Calculations on Hf1 N2 Ti2 in No. 166 with DFT-r2SCAN yield a ρ of 8.26 g/cm^3, a ΔE vs. competing phases of 53 meV/atom and a density of states at the Fermi energy of 0.31 per eV per atom.
With Boltzmann equation in r²SCAN, with Se's mass set to 32.1, we obtain for Fe2SiSe4 in Pnma (temperature: 300, grain: 50, mass of: Se, mass: 32.1) (remark: without scattering by spins) a b-axis lattice thermal conductivity at 300 K (BTE, r2SCAN) with the atomic mass of one element changed of 2.40 W m-1 K-1, a c-axis lattice thermal conductivity at 300 K from the Boltzmann transport equation in r2SCAN with the atomic mass of one element altered of 3.00 W m-1 K-1 and a mean phonon thermal conductivity κ$_{ph}$ for 50 nm grains at 300 K from the Boltzmann transport equation with r2SCAN force constants and an altered mass for one atomic species of 1.41 W m-1 K-1.
Calculations on In2 P4 Sr3 in No. 58 with r²SCAN+rVV10 yield a shear modulus of 32 GPa and an elastic modulus (E) of 79 GPa.
With DFT-r2SCAN, we obtain for spinel Y$_{2}$CdTe$_{4}$ a cell volume per atom of 36 A^3/atom.
Calculations on Nd2InNbO7 in Imma with r²SCAN+rVV10 (remark: 4f moments left out) yield a net magnetic moment μ of 0.0 μB/atom.
With DFT-r2SCAN, we obtain for Ni7 Tc1 in No. 225 a ρ of 9.48 g/cm^3, a ΔE vs. competing phases of 102 meV/atom, a cohesive energy (E$_{coh}$) of 4.77 eV/atom and a density of states at the Fermi energy of 1.07 per eV per atom.
With r²SCAN+rVV10, we obtain for thiospinel CuZr$_{2}$S$_{4}$ a ΔE$_{f}$ of -1.6 eV/atom.
Calculations on HfS$_{3}$ (hafnium trisulfide) in No. 11 with HSE06+D3 yield a net magnetic moment μ of 0.0 μB/atom.
With HSE06, on the structure from r²SCAN+U, we obtain for Cr8 Fe3 Mg1 O16 in No. 115 a high-frequency dielectric constant ε$_{∞}$ of 4.64.
Calculations on BaCuO$_{2}$ (barium cuprate) in No. 63 with r²SCAN+U yield a shear modulus of 36 GPa and an elastic modulus (E) of 95 GPa.
Calculations on Ag3 Ca3 P2 Si1 in No. 189 with DFT-r2SCAN yield a shear modulus of 42 GPa and an elastic modulus (E) of 105 GPa.
Calculations on CaB2C6 in Fmm2 with r²SCAN with the gap of HSE06, with independent particles yield a largest principal value of the long-wavelength refractive index n$_{∞}$ of 3.52 and a single-oscillator energy E$_{0}$ of 2.1 eV.
Calculations on Cu1 In1 Ti1 in No. 63 with r²SCAN, for the best-conducting or the mean polarisation (remark: above a zero of ε1 at 1.09 eV that is too damped to count) yield a lowest plasmon energy ħω_p (highest-conductivity or averaged polarization) of 13.51 eV.
Calculations on Ga4Bi3As in P-43m with DFT-HSE06 yield a calculated bandgap energy of 0.0 eV.
With DFT-r2SCAN, we obtain for NaCa2N in R3m a signed spin polarisation of the current (majority +, minority −) of 0.00 %, a lowest intraband plasma frequency over all polarization directions of 1.06 eV, a largest principal value of the plasma frequency tensor of 4.50 eV, a resistivity × mean free path (ρλ) of 24.8 10⁻¹⁶ Ω m², a ρ × λ (best axis) of 17.2 10⁻¹⁶ Ω m² and a resistivity scaling figure of merit ρ$_{0}$ × λ (worst axis) of 223.5 10⁻¹⁶ Ω m².
With r²SCAN+rVV10, we obtain for La1 Mg1 Si2 in No. 141 a signed spin polarisation of the current (majority +, minority −) of 0.00 %, a root mean square Fermi velocity of 6.13 10⁵ m/s, a lowest intraband plasma frequency over all polarization directions of 2.08 eV, a resistivity × mean free path (ρλ) of 34.1 10⁻¹⁶ Ω m², a ρ × λ (best axis) of 28.1 10⁻¹⁶ Ω m² and a resistivity scaling figure of merit ρ$_{0}$ × λ (worst axis) of 59.3 10⁻¹⁶ Ω m².
Calculations on Fe4 La1 Sb12 in No. 204 (wavelength: 633, thickness: 10) with r²SCAN, from the optical spectrum yield an intraband plasma frequency of 1.47 eV.
Calculations on N2 Tl1 Zr3 in No. 194 with DFT-r2SCAN yield a ΔE$_{f}$ of -1.4 eV/atom.
Calculations on LiSmSe2 in R-3m with DFT-HSE06 (remark: 4f levels left out) yield a calculated bandgap energy of 2.2 eV.
Calculations on Al2 N1 P1 in No. 122 with DFT-r2SCAN yield a ρ of 2.80 g/cm^3 and a cohesive energy (E$_{coh}$) of 4.83 eV/atom.
With DFT-HSE06, we obtain for ThOTe in P4/nmm a high-frequency dielectric constant ε$_{∞}$ of 7.48, a lowest Γ-point optical vibrational wavenumber of 70 cm^-1 and a highest zone-centre vibrational frequency including the LO shift of 565 cm^-1.
Calculations on Nb3O in R-3c with DFT-r2SCAN yield a net magnetic moment μ of 0.0 μB/atom.
Calculations on C1 Ga1 Nd1 in No. 12 with DFT-r2SCAN yield a shear modulus of 54 GPa and an elastic modulus (E) of 134 GPa.
With DFT-r2SCAN, we obtain for wolframite-type scandium niobate in No. 13 a ΔE$_{f}$ of -3.4 eV/atom.
With DFT-r2SCAN, we obtain for Ag2GeS3 in Cmc21 a bulk elastic modulus of 56 GPa.
With DFT-r2SCAN, we obtain for CaMg2Bi2 in P-3m1 a shear modulus of 26 GPa and an elastic modulus (E) of 64 GPa.
With AMSET without the carriers' screening of phonons (r²SCAN's bands fitted to HSE06's, with spin-orbit coupling), we obtain for In2 Mg3 Se6 in No. 166 (temperature: 900, bands: hse06, carriers: electrons, doping: 19) a μ$_{e}$ (AMSET, 900 K) of 33 cm²/Vs, an electron drift mobility along the second-best axis at T = 900 K from AMSET of 40 cm²/Vs, a polar optical phonon (POP) fraction of intrinsic electron scattering at 900 K of 97 %, a 1/τ$_{POP}$ (electrons, pure crystal, 900 K) of 235.8 per ps, an electron mobility at n = 10¹⁹ cm⁻³ and 900 K (AMSET) of 29 cm²/Vs and an AMSET n-type conductivity at 900 K for n = 10¹⁹ cm⁻³ of 46 S/cm.
With Boltzmann equation in the hybrid HSE06, we obtain for α-manganese sulphate (temperature: 300) a HSE06 mean relative line width of the phonon modes at 300 K from the Peierls-Boltzmann equation of 3.60 % and an off-diagonal fraction κ$_{OD}$/κ$_{L}$ at 300 K from phonon Boltzmann transport at the HSE06 level of 12.00 %.
With DFT-HSE06, we obtain for Mg3 Nb2 O8 in No. 64 a calculated direct gap E$_{g}$^dir of 6.19 eV.
With Boltzmann equation in the hybrid HSE06, we obtain for MgTe in F-43m an off-diagonal fraction κ$_{OD}$/κ$_{L}$ at 300 K from phonon Boltzmann transport at the HSE06 level of 1.00 %, a lattice thermal conductivity anisotropy ratio κ$_{max}$/κ$_{min}$ at 300 K (BTE, HSE06) of 1.00, a lowest directional lattice thermal conductivity at 300 K from the Boltzmann transport equation with HSE06 of 17.69 W m-1 K-1, a HSE06 mean relative line width of the phonon modes at 300 K from the Peierls-Boltzmann equation of 0.80 % and an orientation-averaged phonon thermal conductivity at 300 K calculated with the HSE06 hybrid functional of 17.7 W m-1 K-1.
Calculations on Ag1 Mn4 Se8 Zn1 in No. 216 with DFT-r2SCAN yield a ΔE$_{f}$ of -0.7 eV/atom.
With DFT-HSE06, we obtain for Sr$_{3}$Al$_{2}$O$_{6}$ (tristrontium aluminate) in No. 15 a high-frequency dielectric constant ε$_{∞}$ of 3.02, a lowest Γ-point optical vibrational wavenumber of 74 cm^-1 and a highest zone-centre vibrational frequency including the LO shift of 872 cm^-1.